Simulation summary

## PZT 50/50 [R3m], fluorine at an interstitial site (F_i)
DD-RSH-CAM results
remark: a lower state may be missing; the guest may have taken a host atom's site; a further charge may be stable; this method missed its lab check
highest stable charge q: 1 e

## adsorbed Mo(PF3)4 on silicon-terminated MoSi2(10-11) (hexagonal polymorph)
optB88-vdW//rev-vdW-DF2 results
remark: the same calculation in rev-vdW-DF2 missed its lab check
energy of formation from Mo(s), HF(g), PH3(g) and H2(g): -8.98 eV

## substitutional Ti at a lattice site 3.9 Å below the stepped Ru(10-15) surface
BEEF-vdW on rescaled rev-vdW-DF2 geometries results
remark: the same calculation in rev-vdW-DF2 missed its lab check on pure metals
E_sub (Ti replacing Ru, solid Ti and Ru as references): -1.21 eV

## amorphous Ga-Zn oxide (Ga:Zn = 5:1), O atom (bonded to 2 Ga and 1 Zn; 3.22 Å from the defect) at an O vacancy (charge 0; the missing O was bonded to 2 Ga and 2 Zn; nearest metals Ga at 1.5 Å, Ga at 1.7 Å, Zn at 2.5 Å, Zn at 2.6 Å and Ga at 3.3 Å)
r2SCAN results
remark: such values missed their lab check; a learned potential made the glass
¹⁷O C_Q: 5.25 MHz
asymmetry η_Q of the quadrupole coupling tensor: 0.15

## single Ir adatom at a densely packed step edge of Rh(100)
PBEsol results
remark: the same calculation in r2SCAN+rVV10 missed its lab check on barriers
energy barrier for adatom hops across the upper terrace: 1.286 eV
energy barrier for hops parallel to the step, at its lower edge: 0.950 eV
activation energy for hopping down over the step edge, starting at the upper edge: 1.627 eV
ΔE_ES for the hopping mechanism, E_TS(descent) − E_TS(terrace): 0.434 eV
descent saddle-point energy for the exchange mechanism, relative to the upper-edge adsorption site: 0.962 eV
E_ES (exchange), descent saddle relative to terrace saddle: -0.231 eV

## zinc-blende Si0.5Ge0.5, hydrogen–hydrogen complex (H_i–H_i), an ordered alloy, charge 0, atom: Ge with 4 Si at 2.39 to 2.40 Å, 4.8 Å from the defect
HSE06 ΔSCF on r2SCAN geometries results
remark: such values missed their lab check; one k-point can split like atoms by about 0.3 eV
Ge 2p BE shift vs. pristine crystal: -0.03 eV

## the gas-phase dissociation CFBr3⁺ (rearranged) → CFBr2⁺ + Br
ωB97M-V//ωB97X-D3(BJ) results
remark: not checked against measurements
E_diss at 0 K: 0.12 eV

## beta-Ga2O3 [C2/m], C on O's site, charge 0, at a 3-fold site of O, Cs symmetry, local vibrational mode: the only one
PBEsol at r2SCAN's lattice results
remark: its lab check passed, but had no case like this; may lie within the host's longitudinal optical band
harmonic wavenumber ν̃: 803 1/cm

## amorphous Si3N4 with 4.3 NH2 and 4.3 NH per nm², H2O adsorbed on a full inhibitor layer of acetylacetone (enol) (bound by Hacac + NH2* → C5H7O2* + NH3; 3.4 per nm²), 1.16 nm² cell
transition-state theory on r2SCAN+rVV10 results
remark: this method missed its lab check on layers' densities and losses; one patch of a glass that a learned potential made; the slab has a lower form
Arrhenius activation energy of molecular desorption at 250 °C: 0.30 eV
log₁₀ of the Arrhenius prefactor for desorption of the intact molecule, in s⁻¹, at 250 °C: 15.3
log10 of the molecular desorption rate constant in s⁻¹ at 150 °C: 11.8
log10 of the molecular desorption rate constant in s⁻¹ at 250 °C: 12.5
log10 of the molecular desorption rate constant in s⁻¹ at 350 °C: 12.9

## CH3CH(ads) → CH2CH(ads) + H(ads) on Al-terminated Al3Ti(110)
rev-vdW-DF2 results
r(C···H) of the scissile bond in the transition structure: 1.81 angstrom
modulus of the imaginary harmonic frequency of the transition structure on a rigid slab: 317 1/cm
net Bader charge of the adsorbate at the transition state: -2.11 e
ZPE correction to the forward barrier: -0.16 eV

## clean (110)-oriented RuAl surface, F atom (in F5Mo; bonded to Mo, and to Ru of the surface) of reacted MoF6 (split into F5Mo (on Al and Ru) and F (on Al and Ru)), coverage 1.00 per nm²
r2SCAN+rVV10 results
remark: other products may be lower
bond distance R(F–Mo): 1.94 angstrom
fluorine–ruthenium bond distance to the surface: 2.26 angstrom
vertical offset Δz from the highest non-H atom of the pre-adsorption surface: 2.2 angstrom

## aqueous conversion of [ZrCl2(OH)3(H2O)]⁻ (octahedral, singlet) to [ZrCl2(OH)3(H2O)2]⁻ (pentagonal bipyramidal, singlet), balanced by liquid water
PBE0-D3(BJ)/SMD//B3LYP-D4 with no outer waters results
remark: not checked against measurements
ΔG° at 25 °C: 35.6 kJ/mol

## Te grain boundary diffusion along the Σ9 (221)[1-10] symmetric tilt boundary in fcc Ag
r2SCAN results
remark: this method missed its lab check; may depend on the cell's width
Te interstitial(cy) migration barrier along [1-10]: 0.45 eV
Te interstitial(cy) migration barrier along [11-4]: 0.58 eV

## IrAl [Pm-3m], freestanding 1.95-nm-thick (100)-oriented thin film, 13 atomic layers, both faces Al-terminated, 300 K, current along [011]
PBEsol on rescaled r2SCAN geometries results
remark: not checked against measurements; the relaxation wasn't fully converged
G_ball/W (ΔE_F = -0.2 eV): 9.01 G₀/nm
G_ball/W (ΔE_F = -0.1 eV): 9.37 G₀/nm
G_ball/W (ΔE_F = +0.1 eV): 11.6 G₀/nm
G_ball/W (ΔE_F = +0.2 eV): 13.8 G₀/nm

## Σ25(710) STGB (rotation axis [001]) in face-centered cubic Ir
RPBE results
remark: not checked against measurements
W_sep: 3.78 J/m2

## gaseous AlMe2(NiPr2), name: (diisopropylamido)dimethylaluminium
binary-encounter-Bethe (BEB) theory on Hartree-Fock orbitals with an ωB97M-V threshold results
remark: not checked against measurements
total electron impact ionisation cross-section at 8 eV: 0.0307 Å²
total electron impact ionisation cross-section at 10 eV: 0.429 Å²
total electron impact ionisation cross-section at 12 eV: 1.03 Å²
total electron impact ionisation cross-section at 15 eV: 3.11 Å²
total electron impact ionisation cross-section at 20 eV: 9.23 Å²
total electron impact ionisation cross-section at 30 eV: 18.1 Å²